DFT results

| compound | system | theory | remark | result |
|---|---|---|---|---|
| bare α-Al2O3(0001) | ordered monolayer of the thiol C6HF5S (R-SH → RS* + H*, R = pentafluorophenyl, H* on a surface anion), 2.04 molecules per nm², 2 per cell | optB88-vdW on rev-vdW-DF2 geometries | this kind of calculation missed its lab check; such changes were mostly too negative; a surface atom has sunk, which raises the work function, and another form may be as low | change in work function on coating (the step in the vacuum level, with no band bending) 1.01 eV |
| clean Cu₂O(111) surface | ordered monolayer of the alcohol C10H5F17O (R-OH → RO* + H*, R = 1H,1H,2H,2H-perfluorodecyl, H* on a surface anion), 1.61 molecules per nm², 1 per cell | rev-vdW-DF2 | this kind of calculation missed its lab check; such changes were mostly too negative; a non-stoichiometric surface may be more stable; protons moved, so the layer isn't quite the equation's product; includes a rearrangement of the surface; the reference surface relaxed to a lower form | change in work function on coating (the step in the vacuum level, with no band bending) -1.03 eV |
| clean rhodium (111) surface | ordered monolayer of the phosphonic acid C12H27O3P (R-PO(OH)2 → RPO3H* + ½ H2, R = dodecyl), 4.6 molecules per nm², 2 per cell | BEEF-vdW on rev-vdW-DF2 geometries | this kind of calculation missed its lab check; such changes were mostly too negative | change in work function on coating -1.61 eV |
| clean molybdenum (110) surface | ordered monolayer of the carboxylic acid C13H10O2 (R-COOH → RCOO* + ½ H2, R = biphenyl-4-yl), 3.58 molecules per nm², 1 per cell | r2SCAN+rVV10 on rev-vdW-DF2 geometries | this kind of calculation missed its lab check; such changes were mostly too negative; a carboxylate has bent over, and binds through its carbon too | change in work function on coating -0.85 eV |
| bare Au(111) | ordered monolayer of the alkyne C20H38 (R-C≡CH → RCC* + ½ H2, R = octadecyl), 4.58 molecules per nm², 1 per cell | r2SCAN+rVV10 on rev-vdW-DF2 geometries | this kind of calculation missed its lab check; such changes were mostly too negative; without the herringbone reconstruction | change in work function on coating -2.16 eV |
| α-quartz SiO₂(0001) with a surface concentration of geminal silanols of 9.7 × 10¹⁴ cm⁻² | ordered monolayer of the aminosilane C16H37NSi (O-H* + R-SiMe2(NMe2) → O-SiMe2R* + HNMe2, R = dodecyl), 3.25 molecules per nm², 2 per cell | rev-vdW-DF2 | this kind of calculation missed its lab check; such changes were mostly too negative | change in work function on coating (the step in the vacuum level, with no band bending) -1.35 eV |
| pristine anatase TiO₂(101) | ordered monolayer of the amine C10H6F17N (R-NH2 → RNH2*, R = 1H,1H,2H,2H-perfluorodecyl), 2.58 molecules per nm², 1 per cell | optB88-vdW on rev-vdW-DF2 geometries | this kind of calculation missed its lab check; such changes were mostly too negative | change in work function on coating (the step in the vacuum level, with no band bending) -1.26 eV |
| (-111) face of bare monoclinic HfO₂ | ordered monolayer of the phosphonic acid C12H11O3P (R-PO(OH)2 → RPO3H* + H*, R = biphenyl-4-yl, H* on a surface anion), 2.29 molecules per nm², 1 per cell | rev-vdW-DF2 | this kind of calculation missed its lab check; such changes were mostly too negative | change in work function on coating (the step in the vacuum level, with no band bending) -0.99 eV |